DFT results

At the HSE06 hybrid DFT level, ScVCl6 (P-31m, no. 162) shows a largest spin moment on one atom of 1.754 μB.
According to PET-OMat-S (machine-learned potential), ordered Si2.5Ge0.5C2 (Cm, no. 8) has a bulk modulus of 157 GPa.